r²SCAN+rVV10 run on Ruddlesden-Popper-type Ba2TiO4, unstressed (remark: not checked against measurements) finished: energy relative to 1 perovskite BaTiO3 + 1 rock-salt BaO = -332.2 meV per formula unit